First-principles data

At the HSE level, double perovskite LiLa₂RuO₆ (-1.2% biaxial strain in the (001) plane) shows a threshold energy for strong absorption (10 per micrometer) of 3.546 eV, a R(589 nm) of 16.90 %, an index of refraction n for 589 nm light of 2.396, an extinction coefficient at 589 nm of 0.000, an index of refraction n for 193 nm light of 2.845 and an extinction coefficient at 193 nm of 0.468.

At the DD-r2SCANH level, Cs₆AgAuO₂ (space group #187) shows a computed band-gap energy of 3.07 eV.